crystal  case  theory  remark  transition level above valence band of 4H-SiC (-1/-2) [eV]
near-interface Si_C defect in SiO$_{2}$/4H-SiC(11$\bar{2}$0)  0.3 Å into the 4H-SiC from interface 2, at a site bonded to 1 O + 3 Si  r2SCAN  one site in one model; a metastable level in HSE06; includes a wider rearrangement of the stack; its depth differs with its charge; the same calculation in HSE06 missed its lab check  2.38